According to HSE06 on r²SCAN geometries, an O atom (bonded to 4 In at 2.16 to 2.44 Å) in In<sub>2</sub>O<sub>3</sub> with an amorphous structure (no defects, quench #3) (remark: such values missed their lab check; a learned potential made the glass) has a quadrupole coupling C_Q of ¹⁷O of 3.08 MHz.

According to DFT (r2SCAN), an O atom (bonded to 4 In; to 3 In without the defect; 3.76 Å from the defect) at an O vacancy holding one H (charge +1; as H on metal; the missing O was bonded to 4 In; nearest metals In at 2.2 Å, In at 2.2 Å, In at 2.3 Å, In at 2.3 Å and In at 3.4 Å) in amorphous InGaZnO_x (In/Ga/Zn molar ratio 10/1/1) (remark: such values missed their lab check; a learned potential made the glass) has a quadrupole coupling C_Q of ¹⁷O of 3.48 MHz and a field-gradient asymmetry η of 0.15.

According to HSE06 on r²SCAN geometries, an O atom (bonded to 1 In, 1 Ga and 2 Zn at 1.90 to 2.23 Å) in low-density amorphous InGaZnO<sub>4</sub> (4.75 g/cm³) (no defects, quench #2) (remark: such values missed their lab check; a learned potential made the glass) has a quadrupole coupling C_Q of ¹⁷O of 2.06 MHz.

According to HSE06 on r²SCAN geometries, an O atom (bonded to 2 In, 1 Ga and 1 Zn at 1.84 to 2.47 Å) in amorphous InGaZnO_x (In/Ga/Zn molar ratio 5/1/6) (no defects, quench #4) (remark: such values missed their lab check; a learned potential made the glass) has a quadrupole coupling C_Q of ¹⁷O of 3.13 MHz.

According to DFT (r2SCAN), an O atom (bonded to 3 In and 1 Zn at 2.00 to 2.20 Å) in amorphous InGaZnO_x (In/Ga/Zn molar ratio 3/1/1) (no defects, quench #3) (remark: such values missed their lab check; a learned potential made the glass) has a quadrupole coupling C_Q of ¹⁷O of 2.24 MHz and a field-gradient asymmetry η of 0.82.

According to LAK on r²SCAN geometries, an O atom (bonded to 4 Zn; 3.53 Å from the defect) at an O vacancy (charge +2; the missing O was bonded to 4 Zn; nearest metals Zn at 2.4 Å, Zn at 2.5 Å, Zn at 2.5 Å, Zn at 2.7 Å and Zn at 3.6 Å) in Ga-Zn-O in the amorphous phase (Ga:Zn at. ratio 1:5) (remark: such values missed their lab check; a learned potential made the glass) has a quadrupole coupling C_Q of ¹⁷O of 2.41 MHz.

At the DFT (r2SCAN) level, an O atom (bonded to 1 Ga and 3 Zn; 3.84 Å from the defect) at an O vacancy (charge +2; the missing O was bonded to 2 In and 2 Zn; nearest metals Zn at 2.4 Å, In at 2.4 Å, In at 2.4 Å, Zn at 2.9 Å and Zn at 3.4 Å) in amorphous In-Ga-Zn oxide (In:Ga:Zn = 1:1:4) (remark: such values missed their lab check; a learned potential made the glass) shows a quadrupole coupling C_Q of ¹⁷O of -3.87 MHz and a field-gradient asymmetry η of 0.79.

At the HSE06 on r²SCAN geometries level, an O atom (bonded to 3 In; to 4 In without the defect; 2.05 Å from the defect) at an O vacancy (charge 0; the missing O was bonded to 4 In; nearest metals In at 1.8 Å, In at 2.2 Å, In at 2.3 Å, In at 2.4 Å and Ga at 3.6 Å) in In-Ga-O in the amorphous phase (In:Ga at. ratio 3:1) (remark: such values missed their lab check; a learned potential made the glass; the sign means little, as η is near 1) shows a quadrupole coupling C_Q of ¹⁷O of -4.16 MHz.

At the LAK on r²SCAN geometries level, an O atom (bonded to 1 In and 3 Zn at 1.89 to 2.22 Å) in In-Zn-O in the amorphous phase (In:Zn at. ratio 1:3) (no defects, quench #2) (remark: such values missed their lab check; a learned potential made the glass) shows a quadrupole coupling C_Q of ¹⁷O of 1.65 MHz.

According to HSE06 on r²SCAN geometries, an O atom (bonded to 3 Ga; 2.99 Å from the defect) at interstitial H (charge +1; as a hydroxyl; nearest metals Ga at 2.4 Å, Ga at 2.5 Å, Ga at 2.7 Å, Ga at 3.1 Å and Ga at 3.3 Å) in Ga<sub>2</sub>O<sub>3</sub> with an amorphous structure (remark: such values missed their lab check; a learned potential made the glass; includes a lasting rearrangement of the glass) has a quadrupole coupling C_Q of ¹⁷O of 6.16 MHz.

At the LAK on r²SCAN geometries level, an O atom (bonded to 3 In; 3.17 Å from the defect) at an O vacancy holding one H (charge +1; as H on metal; the missing O was bonded to 2 In and 1 Ga; nearest metals In at 2.0 Å, In at 2.4 Å, Ga at 2.4 Å, Ga at 3.2 Å and Zn at 3.5 Å) in amorphous In-Ga-Zn oxide (In:Ga:Zn = 3:1:2) (remark: such values missed their lab check; a learned potential made the glass) shows a quadrupole coupling C_Q of ¹⁷O of 5.56 MHz.

According to HSE06 on r²SCAN geometries, an O atom (bonded to 1 In and 2 Ga; 2.58 Å from the defect) at interstitial H (charge -1; as H on metal; nearest metals In at 1.9 Å, Ga at 2.0 Å, Ga at 2.1 Å, Ga at 2.8 Å and Zn at 3.4 Å) in amorphous In-Ga-Zn oxide (In:Ga:Zn = 4:2:3) (remark: such values missed their lab check; a learned potential made the glass; usually not the lowest form at this charge) has a quadrupole coupling C_Q of ¹⁷O of 5.05 MHz.

According to HSE06 on r²SCAN geometries, an O atom (bonded to 3 Ga and 1 Zn; 3.21 Å from the defect) at interstitial H (charge +1; as a hydroxyl; nearest metals Zn at 2.4 Å, Zn at 2.5 Å, In at 2.6 Å, Ga at 2.6 Å and In at 2.7 Å) in amorphous InGaZnO_x (In/Ga/Zn molar ratio 1/3/2) (remark: such values missed their lab check; a learned potential made the glass) has a quadrupole coupling C_Q of ¹⁷O of 2.06 MHz.

At the HSE06 on r²SCAN geometries level, an O atom (bonded to 3 In and 1 Ga at 1.98 to 2.32 Å) in In-Ga-O in the amorphous phase (In:Ga at. ratio 1:1) (no defects, quench #1) (remark: such values missed their lab check; a learned potential made the glass) shows a quadrupole coupling C_Q of ¹⁷O of 2.61 MHz.

At the LAK on r²SCAN geometries level, an O atom (bonded to 1 Ga and 3 Zn; 3.49 Å from the defect) at an O vacancy holding one H (charge -1; as H on metal; the missing O was bonded to 2 Ga and 2 Zn; nearest metals Zn at 1.9 Å, Ga at 2.1 Å, Ga at 2.1 Å, Zn at 2.2 Å and Zn at 3.2 Å) in Ga-Zn-O in the amorphous phase (Ga:Zn at. ratio 1:1) (remark: such values missed their lab check; a learned potential made the glass; metals trap two of the electrons, and in HSE06 such forms are almost never as stable as charge +1) shows a quadrupole coupling C_Q of ¹⁷O of -2.15 MHz.

At the DFT (r2SCAN) level, an O atom (bonded to 3 Ga; 3.83 Å from the defect) at interstitial H (charge -1; as a hydroxyl; nearest metals Ga at 2.4 Å, Ga at 2.7 Å, In at 2.7 Å, Ga at 2.9 Å and Ga at 3.6 Å) in In-Ga-O in the amorphous phase (In:Ga at. ratio 1:5) (remark: such values missed their lab check; a learned potential made the glass; metals trap two of the electrons, and in HSE06 such forms are almost never as stable as charge +1; includes a lasting rearrangement of the glass) shows a quadrupole coupling C_Q of ¹⁷O of 5.61 MHz and a field-gradient asymmetry η of 0.24.

At the LAK on r²SCAN geometries level, an O atom (bonded to 2 In and 1 Ga at 1.85 to 2.21 Å) in amorphous InGaZnO_x (In/Ga/Zn molar ratio 2/3/1) (no defects, quench #1) (remark: such values missed their lab check; a learned potential made the glass) shows a quadrupole coupling C_Q of ¹⁷O of -4.11 MHz.

According to LAK on r²SCAN geometries, an O atom (bonded to 2 In and 1 Ga; 3.96 Å from the defect) at an O vacancy holding one H (charge -1; as H on metal; the missing O was bonded to 2 In and 1 Ga; nearest metals Ga at 1.6 Å, In at 1.9 Å, In at 2.3 Å, In at 3.2 Å and Zn at 3.3 Å) in amorphous In-Ga-Zn oxide (In:Ga:Zn = 1:2:1) (remark: such values missed their lab check; a learned potential made the glass; metals trap two of the electrons, and in HSE06 such forms are almost never as stable as charge +1) has a quadrupole coupling C_Q of ¹⁷O of 5.26 MHz.

According to DFT (r2SCAN), an O atom (bonded to 2 In and 2 Zn at 1.90 to 2.21 Å) in amorphous In-Zn oxide (In:Zn = 1:1) (defect-free, quenched sample 4) (remark: such values missed their lab check; a learned potential made the glass) has a quadrupole coupling C_Q of ¹⁷O of -0.84 MHz and a field-gradient asymmetry η of 0.11.

According to r²SCAN with semicore states, an O atom (bonded to 1 In, 1 Ga and 2 Zn at 1.86 to 2.24 Å) in amorphous InGaZnO_x (In/Ga/Zn molar ratio 1/1/2) (no defects, quench #6) (remark: such values missed their lab check; a learned potential made the glass; the sign means little, as η is near 1) has a quadrupole coupling C_Q of ¹⁷O of 2.44 MHz.